{"formula": "monoclinic HfO2", "case": "N_{i}-Zr_{Hf} associate, charge 0, spin 1/2, about C1 symmetry, nucleus: O with 3 Hf at 2.15 to 2.24 Å and 1 Zr at 2.27 Å, 2.76 Å from the atom with the most spin", "xc": "HSE06", "remark": "this charge is never the stable one", "net p spin on the atom (in its PAW sphere) [electrons]": 0.023}